DFT results

corundum (aluminum oxide), point defect Mn_Al, charge -1, spin 5/2, about C3 symmetry, nucleus: Al with 6 O at 1.80 to 2.00 Å, 3.16 Å from the atom with the most spin, mean of 3 alike | r2SCAN on HSE06 geometries (remark: the isotropic part lacks core polarization) | ²⁷Al Fermi contact coupling A_iso: 1.44 MHz | ²⁷Al dipolar hyperfine coupling b (A∥ = a_iso + 2b): 0.63 MHz